DFT results

[GaCl(OH)(H2O)4]⁺ in aqueous solution, octahedral, spin multiplicity 1 / ωB97M-V/SMD//B3LYP-D4 with no outer waters / Ga–Cl Wiberg bond index: 0.74 / Wiberg bond index (WBI) between Ga and the hydroxo ligand: 0.65 / Wiberg bond index (WBI) of the Ga–water bond: 0.33